Calculations on ruthenium-site titanium (Ti_Ru) in FeSi-type ruthenium monosilicide (1 in 16) with r2SCAN yield a substitution energy E_sub of 0.08 eV. Calculations on the orthorhombic nickel bismuthide (100) surface [Cmcm] (5.5 Å film) with HSE03+SOC (remark: doubtful) yield an average DOS within approximately ±0.2 eV of the Fermi level of 0.362 states/eV per atom. Calculations on the tetragonal Ba2Se3 (110) surface [I41md] (6.4 Å film) with r2SCAN yield a theoretical smallest valence-to-conduction band gap at the same k-point of 1.381 eV. With HISS+SOC, we obtain for the tetragonal Pb4SnS5 (100) surface [I4/m] (9.3 Å film) (remark: doubtful: the cells may differ in a second way, such as a distortion that only some of them made, so their differences needn't come from the stated change) an electron affinity of 3.53 eV. Calculations on an atomically thin sheet of monoclinic palladium selenite [C2/m] (1 layer) with HISS yield an electron affinity of 3.73 eV. With HSE06, we obtain for a neutral As-on-Pt antisite (4-fold site) in BaPt2As2 [I4/mmm] (30-atom cell, from the pure elements) (remark: doubtful: it includes the strain energy of another functional's geometry) a formation enthalpy of 0.81 eV. Calculations on hexagonal SrPt3Ga2 [P6/mmm] with r2SCAN+SOC yield a volume per atom of 18.3 Å³/atom. Calculations on a sheet of TlGeF2Br [P21/m] (1 layer) with GW (G₀W₀@r2SCAN) (remark: doubtful: the cell may not be fully relaxed) yield a theoretical E_g of 5.34 eV. Calculations on a sheet of GaAlSe3 [C2/m] (1 layer) with vdW-DF-C09 yield an ionisation energy of 6.21 eV. Calculations on the rhombohedral RhPtCu2 (11-20) surface [R3m] (4.0 Å film) with r2SCAN+SOC (remark: doubtful: it includes the strain energy of another functional's geometry) yield a surface energy per unit area of 2.09 J/m2. Calculations on the trigonal ordered Cd0.5Hg0.5Te (11-20) surface [P3m1] (6.9 Å film) with r2SCAN yield an electron affinity of 3.78 eV. Calculations on monoclinic Hf4TaC3N2 [Cm] with r2SCAN+D3(BJ)-ATM yield an average DOS within approximately ±0.4 eV of the Fermi level of 0.233 states/eV per atom. Calculations on a neutral Se vacancy in Sn4S3SeTe4 [Cm] (48-atom cell) with r2SCAN yield an average outward relaxation of the first-neighbor shell around the defect of 0.295 Å and a largest host-atom relaxation distance of 0.577 Å. Calculations on neutral tellurium on the tungsten site (Te_W) (next to 6 S) in hexagonal ordered W0.75Mo0.25S1.5Te0.5 [P-6m2] (36-atom cell, from the pure elements) with LDA (remark: doubtful: it includes the strain energy of another functional's geometry) yield a formation enthalpy of 5.01 eV. With r2SCAN, we obtain for the orthorhombic MgZrRh (001) surface [Pnma] (12.2 Å film) a work function of 3.45 eV. Calculations on the orthorhombic CoNi2 (001) surface [Immm] (11.0 Å film) with PBEsol yield a work function of 4.73 eV. With PBEsol, we obtain for the rhombohedral MgLaPt4Al2 (11-20) surface [R-3m] (4.3 Å film) a work function of 4.17 eV. With BEEF-vdW, we obtain for orthorhombic Ta5Pt [Cmmm] an average DOS within approximately ±0.2 eV of the Fermi level of 0.801 states/eV per atom. Calculations on Ta3Sn [Pm-3n] with optB86b-vdW yield an average DOS within approximately ±0.4 eV of the Fermi level of 1.000 states/eV per atom. With PBEsol, we obtain for a neutral missing platinum atom (v_Pt) in orthorhombic Fe3PtPd2 [Cmmm] (36-atom cell, from the pure elements) a formation enthalpy of 2.59 eV. Calculations on Ba4Sr2O5N [P1] (middle pair) with HSE06 yield a theoretical electronic gap between occupied and empty levels of 1.681 eV, a total spin moment m_s of the cell of 2 μ_B and a largest single-site spin moment (m_max) of 0.883 μ_B. With MVS, we obtain for rhombohedral Sb4Se3 [R-3m] an average DOS within approximately ±0.4 eV of the Fermi level of 0.081 states/eV per atom. Calculations on tetragonal InAl5 [P4/mmm] with PBEsol (remark: doubtful) yield an average DOS within approximately ±0.4 eV of the Fermi level of 0.395 states/eV per atom. Calculations on triclinic Sc2ZnVO6 [P1] with r2SCAN yield a theoretical widest DOS gap near the Fermi level E_F of 1.734 eV and a theoretical electronic gap between occupied and empty levels of 0.734 eV.